First-principles data

We ran r2SCAN+rVV10 on Pbcm CaNb2O4(100) on Fd-3m Ge(100) and found that its ideal work of separation is 1.21 J/m2, its shortest interatomic distance across the interface is 2.71 angstrom and its interface dipole potential is -0.749 eV.
We ran r2SCAN+rVV10 on SrBi2O4(100) deposited on cubic GeTe(110) and found that its ideal work of separation is 0.367 J/m2, its shortest interatomic distance across the interface is 3.67 angstrom and its interface dipole potential is -0.321 eV.